Simulation summary

| Formula | Symmetry | System | Theory | Median mean free path of heat carriers [nm] | Median phonon group velocity (heat-carrying modes) [km s⁻¹] | Median phonon lifetime (heat-carrying modes) [ps] |
|---|---|---|---|---|---|---|
| BiFeSe | Pbca, orthorhombic | at a temperature of 300 K | r2SCAN | 40 | 1.6 | 24 |